Simulation summary

lanthanum phosphate (LaPO₄) (space group P2₁/c) was studied in r²SCAN, where its mean on site force constant (La) equals 185 N/m, its mean on site force constant (P) equals 1004 N/m and its mean on site force constant (O) equals 324 N/m.
Within r2SCAN+U, SrNi₄O₈ (space group R-3m) is found to have a mean on site force constant (Sr) of 100 N/m, a mean on site force constant (Ni) of 493 N/m and a mean on site force constant (O) of 244 N/m.
Within r2SCAN+rVV10, BaAl2Se2S2 (space group Cccm) is found to have a mean on site force constant (Ba) of 65 N/m, a mean on site force constant (Al) of 196 N/m, a mean on site force constant (Se) of 128 N/m and a mean on site force constant (S) of 137 N/m.
Within r2SCAN+rVV10, δ-germanium disulfide is found to have a mean on site force constant (Ge) of 266 N/m and a mean on site force constant (S) of 155 N/m.
Sr₆SnO₈ (space group Fm-3m) was studied in r²SCAN, where its mean on site force constant (Sr) equals 125 N/m, its mean on site force constant (Sn) equals 344 N/m and its mean on site force constant (O) equals 119 N/m.
CoSnO3 (space group R3c) was studied in r2SCAN+U, where its mean on site force constant (Co) equals 178 N/m, its mean on site force constant (Sn) equals 399 N/m and its mean on site force constant (O) equals 208 N/m.
CuSe₆F₂ (space group P-1) was studied in r2SCAN+rVV10, where its mean on site force constant (Cu) equals 201 N/m, its mean on site force constant (Se) equals 126 N/m and its mean on site force constant (F) equals 91 N/m.
Within r2SCAN+rVV10, InGaSb2 (space group I-42d) is found to have a mean on site force constant (In) of 115 N/m, a mean on site force constant (Ga) of 123 N/m and a mean on site force constant (Sb) of 142 N/m.
Within r²SCAN, SrCaF4 (space group I41/amd) is found to have a mean on site force constant (Sr) of 152 N/m, a mean on site force constant (Ca) of 122 N/m and a mean on site force constant (F) of 82 N/m.
tin diselenide (SnSe₂) (space group Fd-3m) was studied in r2SCAN+rVV10, where its mean on site force constant (Sn) equals 146 N/m and its mean on site force constant (Se) equals 103 N/m.
Within r2SCAN+rVV10, stannite-type Cu₂HgSnTe₄ is found to have a mean on site force constant (Cu) of 67 N/m, a mean on site force constant (Hg) of 62 N/m, a mean on site force constant (Sn) of 140 N/m and a mean on site force constant (Te) of 116 N/m.
Within r²SCAN, Sr2GaTaO6 (space group I4/m) is found to have a mean on site force constant (Sr) of 104 N/m, a mean on site force constant (Ga) of 263 N/m, a mean on site force constant (Ta) of 540 N/m and a mean on site force constant (O) of 203 N/m.